- Na and Al co-doped wurtzite ZnO (25% and 25% of cation sites, respectively), fully relaxed, single Zn24Na12Al12O48 SQS: DFT (PBEsol) (remark: not checked against measurements) electromechanical coupling kt² 11.1 %
- monoclinic HfO2, lanthanum–copper defect pair (La_{Hf}–Cu_{i}), total magnetic moment 0 μB for q = +2 and 1 μB for q = +1, metastable configuration at q = +1: HISS (remark: such values missed their lab check) relaxation energy (charge +2, from the geometry of charge +1) 1.13 eV, Huang Rhys factor (charge +2, from the geometry of charge +1) 23, effective phonon energy (charge +2, along the +2/+1 configuration coordinate) 43 meV, relaxation energy (charge +1, from the geometry of charge +2) 1.23 eV, Huang Rhys factor (charge +1, from the geometry of charge +2) 26, effective phonon energy (charge +1, along the +2/+1 configuration coordinate) 42 meV
- amorphous In-Ga-Zn oxide (In:Ga:Zn = 2:2:1), O atom (neighbours Ga at 1.85 Å (which has 4 O), Ga at 1.99 Å (6 O), In at 2.07 Å (6 O)), defect-free, quenched sample 7, rearranged to a lower form, 1 eV broadening, energy scale calibrated to ZnO's measured peak: LAK with a full core hole on r2SCAN geometries (remark: such values missed their lab check; a learned potential made the glass) onset of the O K-edge absorption (where the cross-section reaches 0.25 Mb) 531.88 eV, centroid of the O K-edge absorption (over 528 to 548 eV) 538.63 eV, peak energy of the O K-edge absorption (1st of 4 peaks) 534.3 eV, peak energy of the O K-edge absorption (2nd of 4 peaks) 537.9 eV, peak energy of the O K-edge absorption (3rd of 4 peaks) 541.8 eV, peak energy of the O K-edge absorption (4th of 4 peaks) 545.8 eV
- isolated Hf adatom on Ru(10-10): transition-state theory on r2SCAN+rVV10 with PBEsol's prefactor (remark: this method missed its lab check on barriers; the slab's magnetism may be an artefact; only a scale, as the barrier is under 3 kT) rate per path of hopping in the easiest direction (250 °C) 1.9e+11 s⁻¹, rate per path of hopping in the easiest direction (400 °C) 3e+11 s⁻¹
- zinc-blende GaP (F-43m), Mg on Ga's site next to a vacancy of P, charge -1, spin 1/2, about Cs symmetry, nucleus: Ga with 3 P at 2.38 to 2.46 Å, 3.62 Å from the atom with the most spin, mean of 2 alike: HSE06 hybrid DFT net spin on the atom (in its Voronoi cell) 0.064 electrons, net s spin on the atom (in its PAW sphere) 0.022 electrons, net p spin on the atom (in its PAW sphere) 0.020 electrons, net d spin on the atom (in its PAW sphere) 0.006 electrons
- Si3N4/Al0.25Ga0.75N (polar faces), Si atom (bonded to 3 N at 1.77 to 1.86 Å; 0.0 Å from the defect's centre; 5.2 Å into the amorphous Si3N4 from the interface at the N face (000-1) of Al0.25Ga0.75N) at a Si dangling bond (backed by three N) (charge -1; 5.2 Å into the amorphous Si3N4 from the interface at the N face (000-1) of Al0.25Ga0.75N) in a stack: HSE06 ΔSCF (remark: atoms' shifts narrowly missed their lab check; one small model of the interface; the frozen core made Si's shifts 12% too large in test molecules) core-level Si 2p binding-energy shift (relative to the mean line inside the amorphous Si3N4 without the defect) -2.54 eV
- gas-phase dissociative ionization e⁻ + PMe2(SMe) → PMe2 + SMe⁺ (rearranged) + 2 e⁻: r2SCAN-D4//ωB97X-D3(BJ) (remark: not checked against measurements) thermochemical threshold energy at 0 K 10.69 eV
- rhombohedral perovskite AlLaO3, cobalt-on-aluminum substitution (Co_{Al}), spin-polarized, total moment 1 μB at charge state +1 and 0 μB at charge state 0: HSE06 hybrid DFT transition level above valence band (+1/0) 0.96 eV, transition level below conduction band (+1/0) 4.51 eV
- ZnO (P63mc) with Mo on 1.39% of the Zn sites (5.9×10²⁰ cm⁻³), periodic array of neutral dopants, at the undoped r2SCAN lattice, site symmetry 3m, no spin-orbit coupling: TASK on r2SCAN geometries (remark: not checked against measurements) calculated mean energy of the majority-spin Mo d level in the gap (above the valence band edge) 1.00 eV, calculated bottom of the majority-spin Mo d level in the gap (above the valence band edge) 1.00 eV, calculated top of the majority-spin Mo d level in the gap (above the valence band edge) 1.01 eV, filling of the majority-spin Mo d level in the gap 100 %, share on Mo of the majority-spin Mo d level in the gap 70 %
- CH3N(CH)NH2* → CH3NCH* + NH2* on W(110): r2SCAN+rVV10//rev-vdW-DF2 (remark: not checked against measurements) reaction energy (each species adsorbed separately) -2.66 eV
- monoclinic CoGe: r2SCAN meta-GGA (remark: not checked against measurements) squared Drude plasma energy (xx, along a) 5.99 eV², squared Drude plasma energy (yy, along b) 42.9 eV², squared Drude plasma energy (zz) 10.1 eV²
- the transition state of the gas-phase reaction MoH2Cp2 + Si(OCH3)(OSiH3)3 → MoH(CH3O)Cp2 + SiH(OSiH3)3, singlet path; second reactant: a molecular model of a methoxy group; surface modeled: silica: ωB97X-D3(BJ) Mo-H distance (breaking bond) 2.27 Å, Mo-H Mayer bond order (breaking bond) 0.23, Si-O distance (breaking bond) 1.71 Å, Si-O Mayer bond order (breaking bond) 0.84, Mo-O distance (forming bond) 2.56 Å, Mo-O Mayer bond order (forming bond) 0.17
- B2Zr (P6/mmm), interstitial silver (Ag_{i}) diffusion: RPBE on r2SCAN geometries (remark: not checked against measurements; may not be converged with the cell's size; a lower path may be missing) solution energy at the highest saddle (against bulk Ag) 13.34 eV
- hydroxylated bixbyite In2O3(111), with 3.4 bridging OH per nm², reaction O-H* + In(EtCp) → O-In* + EtCpH (first ligand exchange), 1.78 nm² cell: r2SCAN+rVV10 (remark: a bond of the adsorbed molecule has already changed) zero-point correction to the adsorption energy before reaction -0.01 eV
- amorphous Si3N4 surface with 4.3 F/nm² and 4.3 NH/nm², etch step (*N)2SiF2 + H(g) → (*N)SiF2• + *NH (H• breaking the Si-N back bond, from the N side; once the site has reacted with 1 HF), initial bond lengths of one Si at the site: Si–F 1.58, 1.58 Å and Si–N 1.72, 1.74 Å, 1.74 Å bond cleaved, 1.16 nm² cell: HSE06-D3(BJ)//r2SCAN+rVV10 (remark: this method missed its lab check on barriers; a lower path may exist; its edge-sharing tetrahedra may be unusually reactive; one patch of a glass that a learned potential made; one site of one small amorphous model; semilocal DFT tends to lower or remove radicals' barriers; the surface is metastable, as it has a lower form) activation barrier (from the adsorbed state) 1.41 eV, transition-state energy (relative to the separated reactants) 1.34 eV, reverse barrier 1.71 eV, overall barrier (largest rise from any state to a later one) 1.41 eV
- a-InGaZnO (In:Ga:Zn = 2:1:2), Ga atom (bonded to 4 O; 3.47 Å from the defect) at interstitial H (charge +1; as a hydroxyl; nearest metals Zn at 2.5 Å, Ga at 2.5 Å, Zn at 2.5 Å, In at 2.7 Å and In at 2.7 Å): LAK on r2SCAN geometries (remark: such values missed their lab check; a learned potential made the glass; includes a lasting rearrangement of the glass) quadrupole coupling C_Q of ⁷¹Ga 29.4 MHz
- hexagonal BN, carbon-on-boron substitution (C_{B}), at the measured lattice, charge -1, atom: C with 3 N at 1.49 Å, part of the defect: HSE06 ΔSCF on r2SCAN geometries (remark: such values missed their lab check) core-level C 1s binding-energy shift (relative to C on N's site at charge -1) 4.00 eV
- the reaction cyclo[CCH2CH2CHCHCHCH2CH]* → cyclo[CCH2CH2CCHCH2CHCH]* + H* on Ir(100): harmonic transition-state theory on optB88-vdW//rev-vdW-DF2 (remark: the same calculation in rev-vdW-DF2 missed its lab check on barriers) log10 of the forward rate constant in s⁻¹ (200 °C) 9.0, log10 of the forward rate constant in s⁻¹ (300 °C) 9.6, log10 of the forward rate constant in s⁻¹ (400 °C) 10.1, log10 of the backward rate constant in s⁻¹ (300 °C, per site at unit coverages) 7.1
- the product complex of the gas-phase protolysis Rh(CH2CHCH2)3 + PH3 → Rh(CH2CHCH2)2(PH2) + CH3CHCH2, singlet: ωB97X-D3(BJ) H-C distance (bond that the reaction forms) 1.10 Å, H-C Mayer bond order (bond that the reaction forms) 0.96
- one Zn atom on a substrate-free 1T-TiS2 single layer with an isolated S vacancy in the upper atomic plane of S, adsorption site on approach from below: r2SCAN+rVV10 (remark: the spin state depends on the k-mesh) Hirshfeld moment of Zn 0.00 μB, net spin moment 3.88 μB
- gas-phase dissociative ionization e⁻ + La(NMe2)2(OH) → La(NMe2)(OH)⁺ + NMe2 + 2 e⁻: ωB97M-V//ωB97X-D3(BJ) (remark: not checked against measurements) thermochemical threshold energy at 0 K 8.03 eV
- HfO4Zr (P-1), platinum-on-zirconium substitution (Pt_{Zr}), ordered alloy: HSE06 hybrid DFT lowest stable charge -4 e
- zinc-blende CdTe (F-43m), interstitial Al: r2SCAN+rVV10 with HSE06 band edges (remark: a lower state may be missing; a charge may not be stable; the guest may have taken a host atom's site; such peaks were too low in GaN) emission peak if radiative (hole capture at charge +1) 0.50 eV
- amorphous SiO2 with 1.4 free OH per nm², reaction Si* + 2 Al(CH3)3(g) → [2 Al in Si's place, with 2 CH3 adsorbed]* + Si(CH3)4(g) at a top Si atom (originally bonded to 4 O), 1.45 nm² cell: r2SCAN+rVV10 (remark: not checked against measurements; a state may be metastable; another Si also takes a fifth neighbour, which the equation doesn't show; one patch of a glass that a learned potential made; the site is in a strained three-membered ring; the surface is metastable, as it has a lower form) reaction energy of the conversion -5.16 eV